Computed values

RPBE//r2SCAN+rVV10 run on (0001) surface of LaF3, reaction LaBr* + F* + HBr(g) → LaBr2* + HF(g) at a top La atom (originally bonded to 9 F), surface unit cell of 1.33 nm² (remark: not checked against measurements) finished: reaction energy of the ligand's uptake = 0.06 eV
rev-vdW-DF2//r2SCAN+rVV10 run on AlN(10-10) passivated with NH2 on Al and H on N, one on each top-layer atom, reaction N-H* + MgCp2 → N-Mg(C5H5)* + CpH (first ligand exchange), surface cell area 0.93 nm² (remark: not checked against measurements) finished: E_ads before reaction (negative = bound) = -0.96 eV, reaction energy after desorption of the gaseous product, relative to the separated reactants = 0.13 eV, reaction energy ΔE, separated reactants → separated products, at the most favorable site found = -0.21 eV, product-complex energy relative to the separated reactants (products adsorbed, not yet desorbed) = -0.22 eV, product desorption energy = 0.35 eV
r2SCAN ΔSCF run on disilicon dinitride oxide (No. 36), hydrogen–vacancy complex (H_i–V_O), charge -1, atom: N with 3 Si at 1.69 to 2.02 Å, 2.6 Å from the defect (remark: such values missed their lab check) finished: change in nitrogen 1s binding energy from its perfect-crystal value = -1.65 eV, initial-state component of the nitrogen 1s XPS chemical shift, referenced to the defect-free host = -1.27 eV, final-state term of the N 1s CLS (referenced to the defect-free bulk) = -0.38 eV
rev-vdW-DF2 run on single Ni_Al defect 1.1 Å beneath the Al-terminated Al3Ti(110) surface (remark: this method missed its lab check on pure metals) finished: substitution energy relative to bulk Al and ferromagnetic bulk Ni = 0.62 eV, segregation energy ΔE_seg referenced to a like site 4.0 Å beneath the surface (negative values favour this site) = -0.31 eV
r2SCAN on r2SCAN+rVV10 geometries run on defect associate of a vacant Al site and O replacing N at the 180° (11-20) domain boundary in wurtzite-type AlN, IDB in the armchair configuration, complex in the -2 charge state occupying (0.333, 0.667, 0) and (-0.333, 0.333, 0) of the nonpolar parent structure, one every 107 Å² of wall, wall moves with no bowing or kinks allowed (remark: not checked against measurements) finished: domain-wall motion barrier without the defect, for the same wall area = 2.048 eV
LAK on r2SCAN geometries run on a-In–Ga–Zn–O with cation ratio In:Ga:Zn = 5:1:3, In atom (bonded to 4 O; 3.60 Å from the defect) at an O vacancy holding one H (charge +1; as H on metal; the missing O was bonded to 1 Ga and 2 Zn; nearest metals Ga at 1.8 Å, Zn at 2.0 Å, Zn at 2.3 Å, Zn at 2.9 Å and Zn at 3.2 Å) (remark: such values missed their lab check, which had only other elements; a learned potential made the glass) finished: indium-115 quadrupolar coupling C_Q = -294 MHz
rev-vdW-DF2 on r2SCAN+rVV10 geometries run on borophosphosilicate glass with three B and two P to 14 Si (modelled as Si28B6P4O75), reaction B-O + H2O → B-OH + H-O of one molecule with one B-O bond, lowest found in a search over such bonds (remark: the same calculation in r2SCAN+rVV10 missed its lab check on reaction energies; the glass is a bond-switching model) finished: ΔEr with respect to the isolated gas molecule and the empty glass host (exothermic if < 0) = -0.80 eV
LDA run on HfO2:(Nb,N) in the polar Pca2₁ phase, 6.25% cation-site Nb and 3.12% anion-site N, 0 GPa, Hf30Nb2O62N2 quasirandom supercell, single configuration, single domain, 1-axis on the long axis, 3-axis on the polarization vector as defined from cubic fluorite (remark: not checked against measurements) finished: second-order elastic constant C11 = 426 GPa, second-order elastic constant C22 = 418 GPa, second-order elastic constant C33 = 410 GPa, second-order elastic constant C23 = 142 GPa, second-order elastic constant C13 = 134 GPa, second-order elastic constant C12 = 168 GPa
scalar-relativistic r2SCAN run on isolated neutral B–Co atom pair, collision: head-on, energy: CM frame, electronic state: lowest found (remark: not checked against measurements; r2SCAN's free Co atom has a configuration that isn't the lowest in CCSD(T)) finished: minimum interatomic separation R_min in a collision at 1 eV = 1.234 Å, minimum interatomic separation R_min in a collision at 3 eV = 1.170 Å, minimum interatomic separation R_min in a collision at 10 eV = 1.035 Å, minimum interatomic separation R_min in a collision at 30 eV = 0.868 Å, minimum interatomic separation R_min in a collision at 100 eV = 0.674 Å
r2SCAN on r2SCAN+rVV10 geometries run on amorphous HfO2 with 6.7 OH per nm², surface O atom (bonded to 3 Hf; 3.9 Å below the adsorbate-free surface's top heavy atom) beside reacted MoOCl4 (split into Cl3MoO (on O) and Cl (on Hf)), coverage 0.84 per nm² (remark: one small patch, and a learned potential made the glass; other products may be lower) finished: net Bader charge of the oxygen atom in the ground state = -1.27 e, Bader charge on core-ionised O, counting the hole's positive charge = -0.78 e
TASK on r2SCAN geometries run on Bi-doped Si3Ge (P-4m2, 0.694% of Si sites substituted, 2.5×10²⁰ cm⁻³), ordered alloy, periodic array of neutral dopants, site beside 2 Si and 2 Ge, at the undoped r2SCAN lattice, site symmetry mm2, no spin-orbit coupling (remark: not checked against measurements; another form is close in energy, and other methods may prefer it) finished: energy of the conduction valley at 0.33 of the way from Γ to Z relative to the band edge (undoped host) = 0.254 eV, change on doping in the energy of the conduction valley at 0.33 of the way from Γ to Z relative to the band edge = -0.019 eV
r2SCAN+rVV10//rev-vdW-DF2 run on CH3CHCH2 adsorbed on Si-terminated t-MoSi2(112) (remark: the same calculation in rev-vdW-DF2 missed its lab check) finished: binding energy to the surface (negative if bound) = -1.45 eV, ΔEf [CH4(g)/H2(g) reference] = 1.72 eV
optB88-vdW//rev-vdW-DF2 run on Cu(111) with adsorbed cyclo-C(O)CH2CHCHCHCHCHCH (remark: the same calculation in rev-vdW-DF2 missed its lab check) finished: binding energy to the surface (negative if bound) = -1.12 eV, E_form (ref. H2O(g), CH4(g), H2(g)) = 9.24 eV
r2SCAN on HSE06 geometries run on diamond-cubic Ge (Fd-3m), N on Ge's site, at the measured lattice, charge 0, spin 1/2, about C3v symmetry, nucleus: N with 4 Ge at 2.10 to 2.13 Å, part of the defect, 2.12 Å from the atom with the most spin (remark: probably depends on the cell's size; sensitive to the k-mesh; in a test radical the isotropic part was over 25% off the all-electron value) finished: ¹⁴N isotropic hyperfine coupling constant = 175 MHz, axial part b of the ¹⁴N hyperfine interaction (A∥ = a_iso + 2b) = 0.53 MHz
r2SCAN+rVV10 run on single Sn atom on freestanding pristine monolayer PtS2 in the 1T phase (remark: not checked against measurements) finished: activation energy for penetration of the sheet from its lowest-energy site = 3.15 eV
PW6B95-D3(BJ)//ωB97X-D3(BJ) run on gas-phase reaction Hf(CH3O)(MeCp)2(CH3) + B(OH)(OSiH3)2 → Hf(OB(OSiH3)2)(CH3O)(MeCp)(CH3) + MeCpH, second reactant: a molecular model of boron's hydroxyl; surface modeled: silica; MeCpH: 1-methylcyclopentadiene (remark: not checked against measurements; part of the path wasn't followed, so the barrier may be higher) finished: enthalpic barrier at 298 K from infinitely separated reactants along the singlet reaction path = 68.1 kJ mol⁻¹